Calculated properties

* amorphous Sb22Ge21Te29Se28: r2SCAN with HSE06's shift (remark: a learned potential made the glass) refractive index at 1550 nm 4.103
* amorphous Cu₇₅Au₂₀P₅ alloy (at.%): r2SCAN meta-GGA (remark: a learned potential made the glass) density (d) 11.20 g cm⁻³, average coordination number 11.8, bond length (mean) 2.608 Å, formation energy per atom (E_form) 0.0368 eV atom⁻¹
* a-(ZnO)₀.₅₅(GeO₂)₀.₂₅(WO₃)₀.₂: r2SCAN meta-GGA (remark: a learned potential made the glass) total dielectric constant (electronic + ionic) 11.4
* a-Al₂O₃–La₂O₃ (70 mol% Al₂O₃, 30 mol% La₂O₃): r2SCAN+rVV10 (remark: a learned potential made the glass) density (d) 4.305 g cm⁻³, E 106 GPa, mean coordination of the cations 5.13, bond length (mean) 2.084 Å, formation energy per atom (E_form) -3.40 eV atom⁻¹
* a-Si₀.₆₂B₀.₃₂Zr₀.₀₆O₀.₆₂N₀.₈₂: r2SCAN meta-GGA (remark: a learned potential made the glass) total dielectric constant (electronic + ionic) 6.89
* a-(HfO₂)₀.₇₂₃(Y₂O₃)₀.₂₀₅(SiO₂)₀.₀₇₂: r2SCAN+rVV10 (remark: a learned potential made the glass) density (d) 7.764 g cm⁻³, E 138 GPa, mean coordination of the cations 6.43, bond length (mean) 2.166 Å, formation energy per atom (E_form) -3.75 eV atom⁻¹
* a-(ZnO)₀.₅(GeO₂)₀.₂₉(WO₃)₀.₁₆(SiO₂)₀.₀₅: r2SCAN meta-GGA (remark: a learned potential made the glass) total dielectric constant (electronic + ionic) 9.53
* a-(SiO₂)₀.₆₆₇(CaO)₀.₁₄₈(ZnO)₀.₁₂₇(B₂O₃)₀.₀₅₈: r2SCAN+rVV10 (remark: a learned potential made the glass) density (d) 2.607 g cm⁻³, E 57.8 GPa, mean coordination of the cations 4.19, bond length (mean) 1.804 Å, formation energy per atom (E_form) -2.85 eV atom⁻¹
* amorphous Hf-Ti-La-O (cation ratio Hf:Ti:La = 72:18:10): r2SCAN meta-GGA (remark: a learned potential made the glass) total dielectric constant (electronic + ionic) 20.5
* a-(SiO₂)₀.₆₄₆(MgO)₀.₂₉₆(Al₂O₃)₀.₀₅₈: r2SCAN with HSE06's shift (remark: a learned potential made the glass) calculated E_Tauc 6.19 eV, refractive index at 633 nm 1.556
* a-Ge₅Se₉₅ (at.%): r2SCAN with HSE06's shift (remark: a learned potential made the glass; this method failed a lab check: Tauc gap, between like materials) calculated E_Tauc 1.51 eV
* amorphous Ge40Ga25Se30Te5: r2SCAN with HSE06's shift (remark: a learned potential made the glass; this method failed a lab check: Tauc gap, between like materials) calculated E_Tauc 0.940 eV
* a-Ge₃₀Te₃₆Se₃₄ (at.%): r2SCAN meta-GGA (remark: a learned potential made the glass) total dielectric constant (electronic + ionic) 15.8
* amorphous Si93P7 oxide: r2SCAN+rVV10 (remark: a learned potential made the glass) density (d) 2.269 g cm⁻³, E 62.6 GPa, mean coordination of the cations 3.99, bond length (mean) 1.617 Å, formation energy per atom (E_form) -2.90 eV atom⁻¹
* a-(HfO₂)₀.₇₇₂(Al₂O₃)₀.₁₇(ZrO₂)₀.₀₅₈: r2SCAN+rVV10 (remark: a learned potential made the glass) density (d) 7.863 g cm⁻³, E 157 GPa, mean coordination of the cations 5.97, bond length (mean) 2.044 Å, formation energy per atom (E_form) -3.59 eV atom⁻¹
* a-(Ta₂O₅)₀.₅₆₂(Al₂O₃)₀.₂₂₃(WO₃)₀.₁₂₅(ZrO₂)₀.₀₈₉: r2SCAN+rVV10 (remark: a learned potential made the glass) density (d) 6.680 g cm⁻³, E 90.8 GPa, mean coordination of the cations 5.44, bond length (mean) 1.936 Å, formation energy per atom (E_form) -3.01 eV atom⁻¹